Computed values

V_O–F complex near the m-HfO₂(001)/a-SiO₂ interface, within non-crystalline SiO₂, 6.2 Å from interface no. 1; TASK (remark: one site in one model; the same calculation in HSE06 missed its lab check); defect level (+1/-1) measured from the valence band edge of monoclinic HfO₂ 4.25 eV